| Crystal | Space group | Functional | Remark | Result |
|---|---|---|---|---|
| Ba1 Cr2 P2 | I4/mmm | PBE | - | largest atomic moment 1.72 μB; magnetisation 0.00 T; size of the spin polarisation at Fermi level 0.0 %; lead of parallel spins over the best other order -57 meV per magnetic atom |
| rock salt gadolinium arsenide | - | r2SCAN | - | largest atomic moment 7.03 μB; magnetisation 0.00 T; size of the spin polarisation at Fermi level 0.0 %; lead of parallel spins over the best other order -4 meV per magnetic atom |
| Cu1 Fe1 P1 | P4/nmm | r2SCAN | - | largest atomic moment 1.33 μB; magnetisation 0.00 T; size of the spin polarisation at Fermi level 0.0 %; lead of parallel spins over the best other order -22.5 meV per magnetic atom |
| Co8 Na1 S8 | Fm-3m | r2SCAN | - | largest atomic moment 2.10 μB; magnetisation 0.04 T; lead of parallel spins over the best other order -84 meV per magnetic atom |
| K3CuO2I | P21/m | r2SCAN | the magnetic order is undecided | largest atomic moment 0.59 μB; magnetisation 0.00 T; lead of parallel spins over the best other order -3 meV per magnetic atom |
| nickel metaphosphate (NiP2O6) | P-31m | r²SCAN+U | - | largest atomic moment 1.75 μB; magnetisation 0.00 T; lead of parallel spins over the best other order -8 meV per magnetic atom |
| I6 V1 Zr2 | R-3m | r²SCAN+rVV10 | - | largest atomic moment 2.58 μB; magnetisation 0.00 T; lead of parallel spins over the best other order -54 meV per magnetic atom |
| H1 K1 Mn1 O1 | Cc | r²SCAN+rVV10 | - | largest atomic moment 3.43 μB; magnetisation 0.00 T; lead of parallel spins over the best other order -184.3 meV per magnetic atom |
| Ge3 H1 O8 V1 | Pm | r2SCAN | - | largest atomic moment 1.46 μB; magnetisation 0.00 T; lead of parallel spins over the best other order -8 meV per magnetic atom |
| Gd1 H1 O1 S1 | P6_3mc | r²SCAN+rVV10 | - | largest atomic moment 6.89 μB; magnetisation 0.00 T; lead of parallel spins over the best other order -1 meV per magnetic atom |
| Pu1 Ru2 Si2 | I4/mmm | r2SCAN | - | largest atomic moment 4.84 μB; magnetisation 0.00 T; size of the spin polarisation at Fermi level 0.0 %; lead of parallel spins over the best other order -5 meV per magnetic atom |
| Ca4 Co1 O5 | R-3m | r²SCAN+rVV10 | - | largest atomic moment 2.59 μB; magnetisation 0.00 T; lead of parallel spins over the best other order -15 meV per magnetic atom |